DFT results

We ran PW91 on ScGaAl6N8 [P1] (remark: doubtful: it includes the strain energy of another functional's geometry) and found that its enthalpy of formation is -1.29 eV per atom.
We ran rev-vdW-DF2 on a two-dimensional structure of TaTi2Se6 [C2/m] (1 ML) (remark: doubtful: it includes the strain energy of another functional's geometry) and found that its enthalpy of formation is -0.96 eV per atom.
We ran LAK on MgZn2O3 [Imm2] (remark: doubtful: it includes the strain energy of another functional's geometry) and found that its enthalpy of formation is -2.17 eV per atom.
We ran PBEsol+D3 on Pb3Ge2Si [P3m1] (remark: doubtful: it includes the strain energy of another functional's geometry) and found that its enthalpy of formation is 0.35 eV per atom.
We ran GGA-PBE on ScIn2GaO6 [R3] (remark: doubtful: it includes the strain energy of another functional's geometry) and found that its enthalpy of formation is -2.05 eV per atom.
We ran PET-OMAD-S+D3(BJ) (machine-learned potential) on Sb2S3 [Pnma] and found that its enthalpy of formation is -0.42 eV per atom. In the lab, it shows a formation enthalpy of -158 kJ/mol (orthorhombic).
We ran r2SCAN+rVV10 on LuTaS2Se2 [Pm] and found that its enthalpy of formation is -1.46 eV per atom.
We ran PBE+rVV10L on a sheet of Ta2Nb2SeS3Te4 (remark: doubtful: it includes the strain energy of another functional's geometry) and found that its enthalpy of formation is -0.66 eV per atom.
When InGaMgO4 [R3m] is calculated with r²SCAN (remark: doubtful: it includes the strain energy of another functional's geometry), the enthalpy of formation is -2.29 eV per atom.
When TaNbAsP [Imm2] is calculated with PET-MAD-S 1.6 (machine-learned potential), the enthalpy of formation is -0.88 eV per atom.
When Mg6SbAs3 [R-3m] is calculated with GGA-PBEsol, the enthalpy of formation is -0.39 eV per atom.
When a two-dimensional structure of TiSnS4 [P2/m] (1 ML) is calculated with MACE-MPA-0 (machine-learned potential) (remark: doubtful: it includes the strain energy of another functional's geometry), the enthalpy of formation is -0.76 eV per atom.